First-principles data

compound; symmetry; case; functional; remark; result; observed
SrRu2TiO6; #123; -; GGA-PBEsol; -; "density of electronic states g(E) within roughly 0.2 eV on either side of the Fermi level 0.808 states/eV per atom; spin polarisation of the electronic states near the Fermi level 16.79 %; maximum site-projected spin moment 0.779 μB"; -
YGaN2; P4/mmm; -; r²SCAN; doubtful; density of electronic states g(E) within roughly 0.2 eV on either side of the Fermi level 0.095 states/eV per atom; -
Sn; Pm-3m; -; LDA; -; "density of electronic states g(E) within roughly 0.2 eV on either side of the Fermi level 0.528 states/eV per atom; mean Fermi speed 13.81 10⁵ m/s; arithmetic mean of the Voigt and Reuss shear moduli 17.57 GPa; E_VRH 47.77 GPa; C11 125.8 GPa; C12 22.12 GPa"; "Sn (I41/amd): shear modulus = 17.2 GPa; Sn (β, I41/amd): Young's modulus = 50 GPa"
Heusler Co2MnSi; Fm-3m; -; r²SCAN; -; "density of electronic states g(E) within roughly 0.2 eV on either side of the Fermi level 0.275 states/eV per atom; mean Fermi speed 5.736 10⁵ m/s; spin polarisation of the electronic states near the Fermi level 99.83 %; maximum site-projected spin moment 3.043 μB"; ordered moment = 3.6 μB (L21, for Mn)
MnNiSSe; Pmc21; +0.5% uniaxial strain along [100]; GGA-PBEsol; -; "density of electronic states g(E) within roughly 0.2 eV on either side of the Fermi level 0.424 states/eV per atom; spin polarisation of the electronic states near the Fermi level 79.09 %; maximum site-projected spin moment 3.346 μB"; -
Ag6ZnSn; #25; at 10 GPa; GGA-PBEsol; -; density of electronic states g(E) within roughly 0.2 eV on either side of the Fermi level 0.304 states/eV per atom; -
Zr3SiO4; #44; -; GGA-PBE; -; density of electronic states g(E) within roughly 0.2 eV on either side of the Fermi level 0.405 states/eV per atom; -
TaNbRu2; #139; -; GGA-PBE; -; "density of electronic states g(E) within roughly 0.2 eV on either side of the Fermi level 1.093 states/eV per atom; mean Fermi speed 4.076 10⁵ m/s"; -